{"compound": "orthorhombic Zr2Al3", "space_group": "Fdd2, #43", "method": "rev-vdW-DF2", "harmonic enthalpy of formation at 298 K [eV/atom]": -0.522}
{"compound": "Co(CH3C(O)CHC(CH2)O)/CoAl(110) (Al/Co termination)", "method": "rev-vdW-DF2", "shortest bond from adsorbate Co to surface Co [Å]": 2.25, "shortest bond from adsorbate Co to surface Al [Å]": 2.49, "shortest bond from adsorbate C to surface Co [Å]": 2.11, "shortest bond from adsorbate C to surface Al [Å]": 2.40, "shortest bond from adsorbate H to surface Co [Å]": 1.76, "shortest bond from adsorbate O to surface Al [Å]": 1.84}
{"compound": "a single Sb adatom on bare θ-TaN(0001), ending in Ta", "method": "RPBE", "remark": "the same calculation in r2SCAN+rVV10 missed its lab check on barriers", "hopping diffusion barrier in the easiest direction [eV]": 0.465}
{"compound": "substitutional Mo on the W site in amorphous W39Si23N38", "system": "mean over sites", "method": "PBEsol on r2SCAN geometries", "remark": "not checked against measurements; a learned potential made the glass", "substitution energy (against bulk Mo and bulk W) [eV]": -0.33}
{"compound": "pristine TiN(100)", "system": "diethyl sulfide adsorbed, 1.16 nm² cell, gas at 10 Pa", "method": "transition-state theory on r2SCAN+rVV10", "remark": "not checked against measurements", "log10 of the equilibrium fractional coverage by the intact molecule, ignoring reactions (250 °C)": -3.0}
{"compound": "amorphous In-Ga-Zn oxide (In:Ga:Zn = 3:1:2)", "system": "Ga atom (bonded to 4 O at 1.82 to 1.87 Å) (the higher in coupling of 2 such), defect-free, quenched sample 1", "method": "r2SCAN with semicore states", "remark": "such values missed their lab check; a learned potential made the glass", "quadrupole coupling C_Q of ⁷¹Ga [MHz]": 17.5}
{"compound": "tetragonal Al3Zr (zirconium trialuminide)", "space_group": "I4/mmm, #139", "system": "Al–Zr vacancy pair, D023 structure", "method": "PBEsol", "remark": "not checked against measurements", "binding energy (positive if they attract) (Al vacancy and Zr vacancy) [eV]": 0.10}
{"compound": "amorphous Ta2O5 film surface with an areal OH density of 4.7/nm²", "system": "reaction O-H* + Hf(NMe2)4 → O-Hf(NMe2)3* + HNMe2 (Hf(NMe2)4 = tetrakis(dimethylamido)hafnium), 1.27 nm² cell, gas at 10 Pa", "method": "transition-state theory on r2SCAN+rVV10", "remark": "this method missed its lab check on sticking probabilities; an upper limit; no saddle was found; one patch of a glass that a learned potential made; the slab has a lower form; with estimated vibrations", "log10 of the reaction probability per collision (250 °C)": 0.0}
{"compound": "a rearranged form of amorphous Si3N4 with NH2 and NH, after replacing 3.4 NH2 per nm² by Cl", "system": "1.16 nm² cell", "method": "r2SCAN+rVV10", "remark": "a rebuilt layer, which a real surface needn't reach; from a provisional projection; one patch of a glass that a learned potential made", "mean ICOHP of the intact back bonds to N before the modification (surface Si bonded to 1 Cl of the added atoms) [eV]": -7.99, "mean ICOHP of the intact back bonds to N after the modification (surface Si bonded to 1 Cl of the added atoms) [eV]": -8.11}
{"compound": "cleavage of chlorine from surface-bound SiBrCl3, with SiBrCl2 and Cl both staying adsorbed, on tetragonal WSi2(112) terminated by silicon", "method": "r2SCAN+rVV10//rev-vdW-DF2", "remark": "the same calculation in rev-vdW-DF2 missed its lab check; a lower path, on which other bonds change too, may exist", "activation barrier from the adsorbed reactant [eV]": 0.83, "energy of the transition state relative to the gas-phase reactant [eV]": 0.37}
{"compound": "cubic Co (cobalt)", "space_group": "Fm-3m, #225", "system": "bound vacancy–nitrogen pair, ferromagnetic, vacancies in equilibrium, under 1 bar each of NH3 and H2, if no compound forms", "method": "r2SCAN on rescaled RPBE geometries", "remark": "not checked against measurements; this functional tends to overestimate metals' moments", "log10 of the solubility in N atoms per host atom (100 °C)": -37.1, "log10 of the solubility in N atoms per host atom (400 °C)": -19.7, "log10 of the solubility in N atoms per host atom (800 °C)": -11.4}
{"compound": "amorphous multicomponent oxide with In, Ga and Zn cations in a mole ratio of 1:1:2", "system": "Zn atom (neighbours O at 2.03, 2.08, 2.18 and 2.20 Å; H at 1.68 Å; nearest metal Zn at 2.94 Å; 1.68 Å from the defect) at interstitial H (charge -1; as H on metal; nearest metals Zn at 1.7 Å, In at 2.1 Å, Zn at 2.3 Å, Ga at 2.6 Å and In at 3.2 Å)", "method": "HSE06 ΔSCF on r2SCAN geometries", "remark": "not checked against measurements; a learned potential made the glass; usually not the lowest form at this charge; without the cell's charged background, about 0.2 eV higher per unit of positive charge", "core-level Zn 2p binding-energy shift (relative to its element's mean in the defect-free film) [eV]": -0.30}
{"compound": "wurtzite AlN with Ca on 16.7% of the cation sites and Ta on 8.33% of the cation sites", "system": "stress-free, one quasi-random Al36Ca8Ta4N48 cell, lowest unconstrained path found for polarization reversal in 48 formula units", "method": "PBEsol", "remark": "not checked against measurements", "switching barrier [meV per formula unit]": 67.6}
{"compound": "Cu (111), bare", "system": "reaction Hf(NMe2)4 → C8H23HfN4* + H* (by C-H scission; Hf(NMe2)4 = tetrakis(dimethylamido)hafnium) at a full inhibitor layer of 3-hexyne (bound by hexyne → C6H9* + ½ H2; 2.7 per nm²), 1.48 nm² cell, gas at 10 Pa", "method": "transition-state theory on rev-vdW-DF2//r2SCAN+rVV10", "remark": "not checked against measurements; an unconfirmed saddle; the inhibitors move aside, over an unknown barrier; with estimated vibrations", "Arrhenius activation energy of the reaction from the adsorbed state (250 °C) [eV]": 1.51, "log10 of the rate constant of the reaction from the adsorbed state in s⁻¹ (250 °C)": -4.6, "log10 of the reaction probability per collision (250 °C)": -19.5}
{"compound": "Y atom inserted into amorphous Si4O5N2", "system": "charge 0, mean over cells' lowest sites", "method": "r²SCAN", "remark": "this method missed its lab check; a learned potential made the glass; an electronic state is unsure", "distance from Y to its nearest atom [Å]": 2.17}
{"compound": "monoclinic (P21/c) HfO2 with Al on 12.5% of the cation sites and compensating vacancies on 3.12% of the O sites, with the dopants filling adjacent cation planes in turn, normal to the polar phase's a axis", "system": "stress-free, Hf28Al4O62 cell", "method": "r²SCAN", "remark": "not checked against measurements", "calculated band gap (counting any defect levels) [eV]": 4.52}